First-principles data

Formula, Space group, System, Functional, Remark, ¹³⁹La isotropic hyperfine coupling constant [MHz], Anisotropic ¹³⁹La hyperfine coupling constant b (A∥ = a + 2b) [MHz]
hexagonal La2O3, "P-3m1, no. 164", "Hf–vacancy defect pair (Hf_La–V_O), charge -2, spin 3/2, on the O site with 4 La at a mean 2.39 Å, about C3v symmetry, nucleus: La with 7 O at 2.39 to 2.79 Å, 3.87 Å from the atom with the most spin, mean of 3 alike", DD-PBE0 on HSE06 geometries, "hardly checked against measurements for such a metal; the ground state is unsure; the orbital term is left out, and may be large; the isotropic part lacks core polarization", 1.01, 0.75